Rh7Zn [Fm-3m] / r2SCAN / λ_dip (reflectance): 390 nm / reflectivity at the dip wavelength: 67 %
BaN2 [I4/mmm] / r2SCAN / λ_dip (reflectance): 630 nm / reflectivity at the dip wavelength: 53 %
Ag3FeO4 [I-42m] / r2SCAN+U / λ_dip (reflectance): 620 nm / reflectivity at the dip wavelength: 3 %
Sc2Mo2Ge2C [C2/m] / r2SCAN / λ_dip (reflectance): 610 nm / reflectivity at the dip wavelength: 48 %
Dy4RhIn [F-43m] / r2SCAN / λ_dip (reflectance): 630 nm / reflectivity at the dip wavelength: 45 %
MgPt6Zn8 [R-3] / r2SCAN / λ_dip (reflectance): 490 nm / reflectivity at the dip wavelength: 55 %
Mg2Pd4InSn [R-3m] / r2SCAN / λ_dip (reflectance): 480 nm / reflectivity at the dip wavelength: 20 %
La2MgZn4Ge3 [P-4m2] / r2SCAN / λ_dip (reflectance): 650 nm / reflectivity at the dip wavelength: 51 %
Sr2BiPdO6 [P21/c] / r2SCAN / λ_dip (reflectance): 670 nm / reflectivity at the dip wavelength: 24 %
CaAgZnAl [F-43m] / r2SCAN / λ_dip (reflectance): 390 nm / reflectivity at the dip wavelength: 57 %
LaAgZn3 [Cmcm] / r2SCAN / λ_dip (reflectance): 400 nm / reflectivity at the dip wavelength: 38 %
La2Rh3ZnSn4 [P-4m2] / r2SCAN / λ_dip (reflectance): 410 nm / reflectivity at the dip wavelength: 36 %
Zr2CoPTe [P6_3/mmc] / r2SCAN / λ_dip (reflectance): 610 nm / reflectivity at the dip wavelength: 42 %
L21 Ni2MnGa / r2SCAN / λ_dip (reflectance): 410 nm / reflectivity at the dip wavelength: 33 %
Ca2Ir2Sn2B [C2/m] / r2SCAN / λ_dip (reflectance): 530 nm / reflectivity at the dip wavelength: 40 %
CaMg9Ni3 [C2/m] / r2SCAN / λ_dip (reflectance): 690 nm / reflectivity at the dip wavelength: 65 %
Sc6PtCu5 [Cmmm] / r2SCAN / λ_dip (reflectance): 460 nm / reflectivity at the dip wavelength: 26 %
W2NiIr [Pmm2] / r2SCAN / λ_dip (reflectance): 490 nm / reflectivity at the dip wavelength: 53 %
Pt2ZnIn2 [P-3m1] / r2SCAN / λ_dip (reflectance): 620 nm / reflectivity at the dip wavelength: 39 %
CaNi4Ga4 [P4_2/nmc] / r2SCAN / λ_dip (reflectance): 430 nm / reflectivity at the dip wavelength: 39 %
La3IrBiO [P2_1/m] / r2SCAN+rVV10 / λ_dip (reflectance): 720 nm / reflectivity at the dip wavelength: 36 %
LaYSbO2 [I4mm] / r2SCAN / λ_dip (reflectance): 540 nm / reflectivity at the dip wavelength: 9 %
CuPt-ordered InGaSb2 [R3m] / r2SCAN+rVV10 / λ_dip (reflectance): 520 nm / reflectivity at the dip wavelength: 39 %
BaMgAuGa2 [Imm2] / r2SCAN / λ_dip (reflectance): 700 nm / reflectivity at the dip wavelength: 51 %